| crystal | system | theory | remark | result |
|---|---|---|---|---|
| a free-standing (011) film of 12 cation layers cut from polar orthorhombic (Pca21) ZrO2 | polar axis c, with 3 H2O taken up on each face and 1 × (H⁺ taken off on the positive face and H⁺ added on the negative face) per 38 Å² cell | r2SCAN+rVV10 | not checked against measurements | spacing between cation layers 7 and 8 (counted from the polarization's positive face) 1.792 Å; spacing between cation layers 8 and 9 (counted from the polarization's positive face) 1.795 Å; spacing between cation layers 9 and 10 (counted from the polarization's positive face) 1.792 Å; spacing between cation layers 10 and 11 (counted from the polarization's positive face) 1.808 Å; spacing between cation layers 11 and 12 (counted from the polarization's positive face) 1.720 Å |
| freestanding (011)-oriented HfO2 thin film 8 cation layers thick, cut from the ferroelectric orthorhombic Pca2_1 phase | polar axis: c, adsorbed H2O: 1 per face, cell area: 37 Å² | r2SCAN+rVV10 | not checked against measurements | spacing between cation layers 7 and 8 (counted from the polarization's positive face) 1.584 Å |
| freestanding (011)-oriented Hf0.5Zr0.5O2 thin film 8 cation layers thick, cut from the ferroelectric orthorhombic Pca2_1 phase | 3 HCl adsorbed for every 37 Å² of each face, alternately stacked Hf and Zr planes, polar direction parallel to c | r2SCAN+rVV10 | not checked against measurements; it may have no barrier to the lower form; only metastable | spacing between cation layers 7 and 8 (counted from the polarization's positive face) 1.875 Å |